Calculations on a magnesium dopant on a gallium site in ScZnGaO₄ in Imma (on 1 of 4 sublattice sites) with PET-OMat-S (machine-learned potential) yield a substitutional energy of -0.11 eV.
Calculations on a palladium dopant on a tantalum site (site 1 of 2) in 6R-tantalum disulfide in R3m (on 1 of 8 sublattice sites) with HSE06+D3(BJ) yield a substitutional energy of 3.43 eV.
Calculations on a calcium dopant on a rubidium site in RbTe in Pbam (on 1 of 16 sublattice sites) with HSE06 hybrid DFT yield a substitutional energy of 0.20 eV.
With AM05, we obtain for a manganese dopant on a rhodium site in Ru₂RhAl₃ in P4/mmm (on 1 of 4 sublattice sites) (remark: doubtful: it includes the strain energy of another functional's geometry) a substitutional energy of 1.90 eV.